Calculated properties

When SnGe3Te4 (C2/m) is calculated with PET-MAD-S 1.6 (machine-learned potential) (remark: without LO-TO splitting), the highest optical phonon frequency at Γ is 152 cm^-1.
We ran PET-OMAD-S (machine-learned potential) on NiCu4 (C2/m) (+3% biaxial strain in the (001) plane) and found that its strain energy is 9.384 meV per atom and its direction-averaged in-plane stress σip (positive for tension) is 4.086 GPa.
When MgY2Ni2 (P4/mbm) is calculated with DFT (PBE), the largest local magnetic moment (spin contribution) is 0.000 μB.
We ran DFT-LDA on AlTaS4 (P-6m2) and found that its atomic volume is 17 A^3/atom.